First-principles data

When titanium diselenide (space group Pbcn) (biaxially strained by -2.4% in the (001) plane) is calculated with rMS-RPBEl (remark: doubtful), the D(E) averaged from about 0.4 eV below to about 0.4 eV above E$_F$ is 0.386 states/eV per atom.